Al<sub>3</sub>O<sub>3</sub>N glass, reaction Al-O + H2O → Al-OH + H-O of one molecule with one Al-O bond, at one 1.85 Å bond picked for a low transition state, with the attacked Al bonded to 4 O and 1 N, and the leaving O to 3 Al at angles of 132° and 139° to the bond
functional: rev-vdW-DF2 on r2SCAN+rVV10 geometries
remark: not checked against measurements; a learned potential made the glass; other bonds change too; the search is unsure in glasses with a metal
energy of the molecule beside the bond before it reacts (relative to the free gas and the empty glass): 0.09 eV

formation of cyclo[C(CH<sub>3</sub>)(SiH)CHCHCHCH]* and H* from cyclo[C(CH<sub>3</sub>)(SiH<sub>2</sub>)CHCHCHCH]* on the Si termination of PtSi(011) (lattice constants b < a < c)
functional: rev-vdW-DF2
remark: this method missed its lab check; the saddle has no imaginary mode on a rigid slab
activation barrier from the adsorbed reactant: 0.71 eV

reduced-density amorphous InGaZnO<sub>4</sub> (ρ = 5.24 g cm⁻³), H atom (of a hydroxyl; nearest O at 0.967 and 2.33 Å; its O has Zn at 1.96 Å (which has 4 O), Zn at 2.01 Å (4 O)) at interstitial H (charge -1; as a hydroxyl; nearest metals Zn at 2.4 Å, Zn at 2.4 Å, Ga at 2.7 Å, In at 3.0 Å and Zn at 3.4 Å)
functional: HSE06 on r2SCAN geometries
remark: such values missed their lab check, which had only other elements; a learned potential made the glass; metals trap two of the electrons, and in HSE06 such forms are almost never as stable as charge +1; includes a lasting rearrangement of the glass
quadrupole coupling C_Q of ²H: 0.302 MHz
field-gradient asymmetry η: 0.03

the gas-phase reaction GaCl2(NEtMe) → GaHCl2 + MeN=CHMe
functional: transition-state theory on ωB97M-V//PBE0-D3(BJ)
remark: not checked against measurements
log10 of the high-pressure rate constant in s⁻¹ (200 °C): -5.5
log10 of the high-pressure rate constant in s⁻¹ (300 °C): -2.2
log10 of the high-pressure rate constant in s⁻¹ (400 °C): 0.1

monoclinic (P21/c) Hf0.5Zr0.5O2 with Zn on 3.12% of the cation sites and compensating vacancies on 1.56% of the O sites, clamped to the polar phase's (001) plane at -2% biaxial strain, in its own lowest orientation, one quasi-random Zr16Hf15ZnO63 cell
functional: r2SCAN+rVV10
mean Born effective charge of Zn: 2.44 e
mean Born effective charge of Hf: 5.17 e
mean Born effective charge of Zr: 5.24 e
mean Born effective charge of O: -2.60 e

C-type Sc<sub>2</sub>O<sub>3</sub>, fluorine interstitial, in the lowest form on its migration path
functional: DFT (PBEsol)
remark: not checked against measurements
lowest principal value of the elastic dipole (positive if it expands the crystal) (charge -1, Fermi level at the valence band top): 4.9 eV
middle principal value of the elastic dipole (positive if it expands the crystal) (charge -1, Fermi level at the valence band top): 8.5 eV
highest principal value of the elastic dipole (positive if it expands the crystal) (charge -1, Fermi level at the valence band top): 8.5 eV

BN in F-43m, carbon replacing boron, charge +1, no free-carrier scattering, 1e20 defects/cm³
functional: PBEsol (partly with r2SCAN force constants) + T-matrix and Boltzmann transport
remark: the same calculation in r2SCAN missed its lab check on dopants that give free carriers
mean phonon-defect scattering rate from the mass change alone (3 THz): 0.00021 ns⁻¹
mean phonon-defect scattering rate from the mass change alone (4 THz): 0.00070 ns⁻¹
mean phonon-defect scattering rate from the mass change alone (6 THz): 0.0038 ns⁻¹
mean phonon-defect scattering rate from the mass change alone (8 THz): 0.014 ns⁻¹
mean phonon-defect scattering rate from the mass change alone (12 THz): 0.098 ns⁻¹
mean phonon-defect scattering rate from the mass change alone (16 THz): 0.48 ns⁻¹

amorphous In-Ga oxide (In:Ga = 2:1), Ga atom (bonded to 5 O; 3.75 Å from the defect) at an O vacancy holding one H (charge -1; as H on metal; the missing O was bonded to 2 In and 1 Ga; nearest metals In at 1.4 Å, In at 1.9 Å, Ga at 2.2 Å, In at 3.4 Å and In at 3.4 Å)
functional: LAK on r2SCAN geometries
remark: such values missed their lab check; a learned potential made the glass; metals trap two of the electrons, and in HSE06 such forms are almost never as stable as charge +1
quadrupole coupling C_Q of ⁷¹Ga: 27.3 MHz